r²SCAN predicts that a Si interstitial defect in IGZO (R3m, rhombohedral) (ordered model, q = +4) (remark: rough, as an atom is too loosely held to be harmonic; its structure depends on the supercell's size) has a spring constant for stretching between silicon and the closest oxygen atom of 20.1 eV/Å², a radial force constant k_r between Si and each of the 2nd to 3rd closest neighbouring O atoms of 18.6 eV/Å² and a spring constant along the line from silicon to the 4th closest oxygen atom of 16.9 eV/Å². HSE predicts that a Si interstitial defect in β-gallia (net charge +4 e) (remark: rough, as a distortion around the defect is nearly unstable) has a spring constant for stretching between silicon and the closest oxygen atom of 24.4 eV/Å² and a k_stretch(Si–O) for the 2nd–4th closest O atoms to Si of 20.1 eV/Å².